Simulation summary

compound; space group; functional; theoretical smallest valence-to-conduction band separation at the same k-point [eV]
PdSi₃P₂; P1, No. 1; DFT-r2SCAN; 0.79